Crystal	Symmetry	Case	Functional	Remark	Result
bixbyite diindium trioxide	Ia-3	N–Ti complex (N<sub>O</sub>–Ti<sub>In</sub>)	PBE0	N_O–Ti_In(+5) may not be converged	binding energy E<sub>b</sub> (energy cost of separating the pair) for (N<sub>O</sub>–Ti<sub>In</sub>)<sup>•••••</sup> from N<sub>O</sub><sup>••••</sup> + Ti<sub>In</sub><sup>•</sup> -1.16 eV
sodium strontium orthoborate (NaSrBO<sub>3</sub>)	P2<sub>1</sub>/c	(100) face, O-terminated, with O and NaSrB beneath, from the bulk band edges	DFT-r2SCAN	-	conduction band minimum below the vacuum level 1.02 eV
AlTi<sub>3</sub>C (001)	Cmcm	TiAl-terminated, with Ti beneath and, on the other side, Ti-terminated, with C beneath	DFT-r2SCAN	-	mean surface excess energy per unit area 2.17 J/m^2; half the trace of the mean surface stress tensor (tensile positive) 2.4 N/m
AlW<sub>3</sub> (110)	Pm-3n	terminated by half a plane of Al, with W beneath	DFT-r2SCAN	-	displacement of surface aluminum atoms away from the middle of the slab -0.10 Å
barium pentatitanate (BaTi<sub>5</sub>O<sub>11</sub>)	P2<sub>1</sub>/c	K replacing Ba (K<sub>Ba</sub>), under the most favorable growth conditions for the defect	r2SCAN with HSE06 band edges	-	formation energy (E<sub>F</sub> = E<sub>g</sub>/2) 0.77 eV
CsBC<sub>3</sub>BrF<sub>9</sub> (100)	P2<sub>1</sub>3	F-terminated, with 2 F, F and CF beneath	DFT-r2SCAN	-	γ<sub>surf</sub> 0.06 J/m^2
SrS<sub>2</sub>H<sub>2</sub>	P-3m1	-	r2SCAN+rVV10	-	monolayer thickness t (top to bottom atomic plane) 5.42 Å; layer strain upon isolation from the bulk 0.3 %; bulk interlayer spacing 5.84 Å; minimum interatomic separation between neighbouring layers 2.70 Å
boron thiophosphate (BPS<sub>4</sub>)	I222	(010) face, terminated by 2 S, with BP beneath, from the bulk band edges	r2SCAN+rVV10	-	ionization potential (IP) 6.12 eV
bismuth ruthenium oxide pyrochlore (110)	-	BiRuO<sub>3</sub>-terminated, with 2 O beneath	DFT-r2SCAN	-	WF 3.75 eV
Zr(O<sub>1−x</sub>S<sub>x</sub>)<sub>2</sub> (x = 0.25)	P2<sub>1</sub>/c	chemically disordered alloy	DFT-r2SCAN	The cell didn't keep the structure that is given, since its atoms moved up to 1.5 Å from their sites, so its values are those of a distorted form	E<sub>form</sub> -3.08 eV/atom
cadmium oxyorthosilicate (Cd<sub>3</sub>SiO<sub>5</sub>)	P4/nmm	Li replacing Cd (Li<sub>Cd</sub>), Wyckoff position 4d (0, 0, 0)	r2SCAN with HSE06 band edges	further charges may be stable	(0/−1) acceptor level above the valence band 0.97 eV; (0/−1) acceptor level below the conduction band 1.55 eV
double perovskite strontium yttrium tantalate (010)	-	O-terminated, with O and SrO beneath, from the bulk band edges	DFT-HSE06	-	conduction band minimum below the vacuum level 1.65 eV
RuTiGe (110)	Ima2	RuGe-terminated, with Ge beneath	DFT-r2SCAN	-	WF 4.41 eV
AgAsSeS (100)	Pm	Ag-terminated, with Se beneath	DFT-r2SCAN	-	WF 3.98 eV
Sr2InOsO6	P21/c	(001) surface, ending in 2 O over InOs, from the bulk band edges	DFT-HSE06	-	ionization potential (IP) 5.47 eV
monoclinic gallium sesquioxide	-	In–Sn complex (In<sub>Ga</sub>–Sn<sub>Ga</sub>)	DFT-HSE06	-	binding energy E<sub>b</sub> (energy cost of separating the pair) for Fermi level at the host's own trapped hole's level -0.01 eV; binding energy E<sub>b</sub> (energy cost of separating the pair) for Fermi energy at mid-gap -0.01 eV; binding energy E<sub>b</sub> (energy cost of separating the pair) for Fermi energy at the conduction band edge -0.01 eV; binding energy E<sub>b</sub> (energy cost of separating the pair) for neutral defects -0.01 eV
monoclinic hafnium(IV) oxide	-	Al–Ta complex (Al<sub>Hf</sub>–Ta<sub>Hf</sub>)	PBE0	-	binding energy E<sub>b</sub> (energy cost of separating the pair) for (Al<sub>Hf</sub>–Ta<sub>Hf</sub>)<sup>•</sup> from Al<sub>Hf</sub><sup>×</sup> + Ta<sub>Hf</sub><sup>•</sup> 0.19 eV; binding energy E<sub>b</sub> (energy cost of separating the pair) for (Al<sub>Hf</sub>–Ta<sub>Hf</sub>)<sup>×</sup> from Al<sub>Hf</sub>′ + Ta<sub>Hf</sub><sup>•</sup> 0.41 eV; binding energy E<sub>b</sub> (energy cost of separating the pair) for (Al<sub>Hf</sub>–Ta<sub>Hf</sub>)′ from Al<sub>Hf</sub>′ + Ta<sub>Hf</sub><sup>×</sup> 0.11 eV; binding energy E<sub>b</sub> (energy cost of separating the pair) for (Al<sub>Hf</sub>–Ta<sub>Hf</sub>)′′ from Al<sub>Hf</sub>′ + Ta<sub>Hf</sub>′ -0.08 eV
InCu<sub>4</sub>Mg (110)	F-43m	MgCu<sub>2</sub>In-terminated, with 2 Cu beneath	DFT-r2SCAN	-	WF 4.08 eV
PdNa<sub>2</sub>O<sub>2</sub>	Immm	Mg replacing Na (Mg<sub>Na</sub>)	r2SCAN with HSE06 band edges	further charges may be stable	(+1/0) donor level above the valence band 2.00 eV; (+1/0) donor level below the conduction band 1.11 eV
TaCoP	Pnma	(210) surface, ending in P over Ta	DFT-r2SCAN	-	average surface stress (f<sub>xx</sub> + f<sub>yy</sub>)/2 (positive in tension) 3.6 N/m
LuOBr	P4/nmm	-	r2SCAN+rVV10	-	exfoliation energy 17.7 meV Å⁻²; E<sub>exf</sub> 41 meV per atom; ionization potential of the 2D sheet 7.51 eV; electron affinity (EA) of a single layer 2.48 eV; monolayer thickness t (top to bottom atomic plane) 5.52 Å
orthorhombic yttrium(III) fluoride	-	H<sub>i</sub> migration, singly negative	DFT-HSE06	this method missed its lab check	ΔE<sub>m</sub> for three-dimensional migration 0.46 eV
GdNaSe<sub>2</sub> (10-11)	R-3m	terminated by half a plane of Na, with Se beneath	r2SCAN+rVV10	-	γ<sub>surf</sub> 0.78 J/m^2
h-boron nitride	P6<sub>3</sub>/mmc	B–vacancy complex (B<sub>N</sub>–V<sub>N</sub>)	PBE0	B_N–v_N(-2) has rearranged away from the named sites	binding energy E<sub>b</sub> (energy cost of separating the pair) for (B<sub>N</sub>–V<sub>N</sub>)′′ from B<sub>N</sub>′ + V<sub>N</sub>′ 0.96 eV
molybdenite (moly disulfide)	P6<sub>3</sub>/mmc	Nb–vacancy complex (Nb<sub>Mo</sub>–V<sub>S</sub>)	DFT-HSE06	shallow levels aren't counted	most positive stable charge state 0 e; lowest stable charge state q<sub>min</sub> -2 e
CsSb<sub>2</sub>F<sub>7</sub> (010)	C2/c	terminated by 2 F, with F beneath	DFT-r2SCAN	-	average surface stress (f<sub>xx</sub> + f<sub>yy</sub>)/2 (positive in tension) 0.1 N/m
InGeSbO<sub>6</sub> (100)	P4<sub>2</sub>nm	terminated by 2 O, with O beneath, from the bulk band edges	DFT-HSE06	-	conduction band minimum below the vacuum level 6.55 eV
P<sub>2</sub>S<sub>7</sub> (100)	P2<sub>1</sub>/c	S-terminated, with S beneath, from the bulk band edges	r2SCAN+rVV10	-	conduction band minimum below the vacuum level 4.29 eV
In<sub>2</sub>ZnTe<sub>3</sub>Se	P1	In monovacancy (V<sub>In</sub>), 1a position with (x, y, z) = (0.48, 0.52, 1.0)	r2SCAN+rVV10 with HSE06 band edges	-	unpaired electron number in the q = +1 state 0.00; unpaired electron number in the q = -2 state 1; unpaired electron number in the q = -3 state 0.00
8H-ZnS	P63mc	S on Zn's site, site 2b at 1/3 2/3 0.75, in the growth that favours it most	r2SCAN with HSE06 band edges	-	formation energy (E<sub>F</sub> = E<sub>g</sub>/2) 2.37 eV
Cd2(SO4)(OH)2	C2/c	interstitial Cd, in the growth that favours it most	r2SCAN with HSE06 band edges	further charges may be stable	charge-state +2 formation energy (E<sub>F</sub> at the VB maximum) -3.62 eV; charge-state +1 formation energy (E<sub>F</sub> at the VB maximum) 0.06 eV; charge-state 0 formation energy (E<sub>F</sub> at the VB maximum) 3.38 eV
Ag<sub>5</sub>CsTe<sub>3</sub>	P4<sub>2</sub>/mnm	Ni replacing Ag (Ni<sub>Ag</sub>), 8i Wyckoff site with reduced coordinates (0.01, 0.4, 0)	r2SCAN+rVV10 with HSE06 band edges	-	unpaired electron number in the q = +1 state 2; unpaired electron number in the q = 0 state 1